DFT results

Calculations on CdZnSeTe (Pmm2) with PET-OMat-S (machine-learned potential) yield a lowest optical phonon at the zone centre (negative if imaginary) of 47.05 cm⁻¹.
Calculations on Hf2NbC2N (P3m1) with PET-MAD-S 1.6 (machine-learned potential) yield a lowest optical phonon at the zone centre (negative if imaginary) of 101.5 cm⁻¹.
Calculations on InF3 (R-3c) (at a pressure of 5 GPa) with AM05 yield a lowest optical phonon at the zone centre (negative if imaginary) of 85.51 cm⁻¹.
Calculations on RbNiP3O9 (R3) with MACE-MPA-0 (machine-learned potential) yield a lowest optical phonon at the zone centre (negative if imaginary) of 60.11 cm⁻¹.
With GGA-PBEsol, we obtain for C2Si (P3m1) a lowest optical phonon at the zone centre (negative if imaginary) of 222.0 cm⁻¹.
With GGA-PBE, we obtain for wurtzite AlP (P63mc) a lowest optical phonon at the zone centre (negative if imaginary) of 105.1 cm⁻¹.
Calculations on MoAlB3 (Cm) with SevenNet-0 (machine-learned potential) yield a lowest optical phonon at the zone centre (negative if imaginary) of 179.4 cm⁻¹.
Calculations on an atomically thin sheet of WS2 (biaxial in-plane strain ε = +3%) with GGA-PBE yield a lowest optical phonon at the zone centre (negative if imaginary) of 277.3 cm⁻¹.
With GFN1-xTB (tight binding), we obtain for Ge7Si (P3m1) a lowest optical phonon at the zone centre (negative if imaginary) of 41.96 cm⁻¹.
Calculations on HfMo3N4 (P4/mmm) with SevenNet-l3i5 (machine-learned potential) yield a lowest optical phonon at the zone centre (negative if imaginary) of -333.8 cm⁻¹.
Calculations on MgCuO2 (P-6m2) with MACE-MPA-0 (machine-learned potential) yield a lowest optical phonon at the zone centre (negative if imaginary) of 172.2 cm⁻¹.
With rigid-ion Morse (force field), we obtain for SnZrSi2O8 (P3m1) a lowest optical phonon at the zone centre (negative if imaginary) of -227.8 cm⁻¹.